DFT results

Q: What does DFT-r2SCAN give for an O atom (bonded to 2 In, 1 Ga and 1 Zn; 2.93 Å from the defect) at an O vacancy holding two H (charge 0; as two H on metals; the missing O was bonded to 2 In and 2 Zn; nearest metals In at 2.0 Å, Zn at 2.2 Å, In at 2.3 Å, Zn at 2.5 Å and Zn at 3.5 Å) in amorphous InGaZnO4 of low density (5.53 g/cm³) (remark: such values missed their lab check; a learned potential made the glass)?
A: The nuclear quadrupole coupling constant C_Q of ¹⁷O is -4.06 MHz and the asymmetry parameter of the nuclear quadrupole interaction is 0.55.